| compound | space group | functional | calculated band gap [eV] |
|---|---|---|---|
| HfZrGe2O8 | I-4 | revPBE | 3.6 |